Simulation summary

crystal & space group & case & method & remark & result \\
\hline
clean silicon (100) surface with p(2×2) ordering of buckled dimers & - & SnCl4 adsorbed, 1.18 nm² supercell & transition-state theory on optB88-vdW//r²SCAN+rVV10 & not checked against measurements; a lower, reacted state exists & Arrhenius activation energy of molecular desorption (250 °C) 0.62 eV; log10 of the rate constant of molecular desorption in s⁻¹ (150 °C) 8.2; log10 of the rate constant of molecular desorption in s⁻¹ (250 °C) 9.6; log10 of the rate constant of molecular desorption in s⁻¹ (350 °C) 10.6; log10 of the rate constant of molecular desorption in s⁻¹ (450 °C) 11.2 \\
am-InGaZnO4 with a surface OH concentration of 6.9 per nm² & - & C atom (in C2H6GaO; bonded to 2 H, C and Ga) of the adsorbed product of the step O-GaEt2* + H2O → O-GaEt(OH)* + C2H6 (earlier: GaEt3 binds at O-H and loses Et as C2H6), surface coverage 0.86 nm⁻² & HSE06 ΔSCF on r²SCAN+rVV10 geometries & not checked against measurements; one small patch, and a learned potential made the glass; the surface is metastable, as it has a lower form; the product may have lower forms & core-level C 1s binding-energy shift (relative to C bonded to 2 H, C and Ga in gaseous GaEt3) 0.00 eV \\
the reaction SiHN(CH3)2* → SiN(CH3)2* + H* on Si-terminated MnP-type RhSi(011) (axes b < a < c) & - & - & rev-vdW-DF2 & - & Si-H distance in the transition state (breaking bond) 2.04 Å; magnitude of the transition state's imaginary frequency (rigid slab) 98 cm-1; net Bader charge on the adsorbate in the transition state 0.21 e; zero-point correction to the forward barrier -0.07 eV \\
amorphous In-Ga-Zn-O (In:Ga:Zn = 2:1:2) & - & O atom (bonded to 1 In and 3 Zn; 3.33 Å from the defect) at an O vacancy holding two H (charge +2; as one H on metal and a hydroxyl; the missing O was bonded to 2 In and 2 Zn; nearest metals In at 2.2 Å, In at 2.6 Å, Zn at 2.7 Å, Zn at 3.0 Å and In at 3.8 Å) & DFT (r2SCAN) & not checked against measurements; a learned potential made the glass; the structure isn't a minimum in HSE06; without the cell's charged background, about 0.2 eV higher per unit of positive charge; with the core hole its sign may differ & initial-state O 1s binding-energy shift (relative to its element's mean in the defect-free film) -0.18 eV; initial-state O 1s binding-energy shift (relative to the same atom without the defect) 0.01 eV \\
amorphous gallium-zinc oxide (1:1 Ga:Zn) & - & Zn atom (neighbours O at 1.92, 1.95 and 1.96 Å; H at 1.63 Å; nearest metal Zn at 2.99 Å; 1.63 Å from the defect) at an O vacancy holding two H (charge +2; as one H on metal and a hydroxyl; the missing O was bonded to 2 Ga and 1 Zn; nearest metals Ga at 1.7 Å, Ga at 2.1 Å, Zn at 2.2 Å, Zn at 3.3 Å and Zn at 3.5 Å) & DFT (r2SCAN) & such values missed their lab check; a learned potential made the glass & quadrupole coupling C_Q of ⁶⁷Zn 19.5 MHz; field-gradient asymmetry η 0.69 \\
a single Mo adatom on Al(100) & - & - & r²SCAN+rVV10 & the adatom is metastable, as it's lower once it enters or rearranges the surface; functionals disagree on its spin & distance to the nearest Al atom (at its lowest site) 2.52 Å; height above the clean surface's outermost atom (at its lowest site) 1.17 Å; magnitude of its Hirshfeld spin moment (at its lowest site) 1.92 μB \\
HN(CH3)2(ads) on TiSi2(021) (C49 structure, Si termination, a < c < b) & - & - & r²SCAN+rVV10//rev-vdW-DF2 & the same calculation in rev-vdW-DF2 missed its lab check on binding energies & harmonic free energy of adsorption at 10 Pa (200 °C) 0.06 eV; harmonic free energy of adsorption at 10 Pa (300 °C) 0.31 eV; harmonic free energy of adsorption at 10 Pa (400 °C) 0.56 eV \\
AlMeCl2 adsorbed on bare cubic TaN(100), distorted & - & intact molecule, surface coverage 0.65 nm^-2 & r²SCAN+rVV10 & the thin slab distorts; the surface is metastable, as it has a lower form & net Bader charge on the adsorbate 0.06 e; work function change on adsorption 0.13 eV \\
C & Fd-3m & Ni migration by the interstitial mechanism, path: the lowest for long-range travel, charge 0 & DFT (PBEsol) & the same calculation in r2SCAN missed its lab check & migration volume (positive if pressure raises the barrier) -1.4 Å³; slope of the migration barrier with tensile biaxial strain in the (001) plane (minimum over orientations) 64 meV/%; slope of the migration barrier with tensile biaxial strain in the (001) plane (maximum over orientations) 70 meV/%; slope of the migration barrier with tensile strain under uniaxial stress along [110] (minimum over orientations) -108 meV/%; slope of the migration barrier with tensile strain under uniaxial stress along [110] (maximum over orientations) 172 meV/% \\
HfO2 (polar orthorhombic Pca2₁) doped with Al on 6.25% of the cation sublattice and charge-balanced by vacancies on 1.56% of O sites & - & coherent with the (111) plane of the polar phase at +3% biaxial strain, in its own most stable orientation, one SQS supercell (Hf30Al2O63) & HSE06 on r²SCAN+rVV10 geometries & not checked against measurements; the best-oriented polar phase is strongly distorted & energy relative to the monoclinic film 40.0 meV per formula unit \\
single-layer MoS2 & - & one impact of a neutral 15 eV Ar atom, incident along the normal, aimed at a point 0.1 Å from the middle of the widest gap between the top atoms, on a line that passes 1.73 Å from S at the top and 1.87 Å from S at the top, slab at 0 K, at the moment of the greatest force on the projectile & r²SCAN+rVV10 on r²SCAN geometries & not checked against measurements; one trajectory, not a mean & potential energy (relative to the slab at rest and the projectile far away) 8.30 eV \\
Al2Ca & Fd-3m & 0.2 at.% excess Ca & RPBE + dilute-defect thermodynamics & the same calculation in r2SCAN missed its lab check on diffusion in compounds; a lower path may exist & effective activation energy at 300 °C of diffusion by the Ca interstitial, formation plus migration 3.81 eV \\
gaseous W(OEt)6 & - & - & PBE0-D3(BJ) & - & dipole moment 1.43 D; HOMO energy -7.31 eV; computed HOMO-LUMO gap 5.92 eV; zero-point energy 1112.5 kJ/mol; standard entropy at 298 K 744 J/(mol K); harmonic wavenumber of the strongest infrared band 1143 cm-1 \\
aqueous silicon–hydrogen bond oxidation in the Si(GeH3)3–H cluster model of SiGe with H2O2 as the oxidant & - & stepwise oxidative pathway, 1 M etchant, 3 added explicit waters & r²SCAN-D4/SMD//B3LYP-D4 & this method missed its lab check & Gibbs energy barrier at 25 °C (largest rise from the reactants or any minimum reached first) 102.2 kJ/mol; log10 of the Eyring rate per bond in s⁻¹ (25 °C, 1 mol/L of etchant) -5.1 \\
clean Ru(0001) & - & reaction HfCl4 → HfCl3* + Cl* at a full inhibitor layer of diethyl sulfide (bound by Et2S → C2H5S* + C2H5*; 2.5 per nm²), 1.57 nm² supercell & r²SCAN+rVV10 & the inhibitors move aside, over an unknown barrier & reacting Hf-Cl distance at the transition state 3.38 Å; reacting Hf-Ru distance at the transition state 2.70 Å; reacting Cl-Ru distance at the transition state 2.70 Å \\
Al2Ti & Cmmm & Al vacancy, the 2d Al site, with the a axis shorter than b & PBEsol + defect scattering theory & not checked against measurements & residual resistivity in the dilute limit (averaged over directions) 13.8 μΩ cm per at.% \\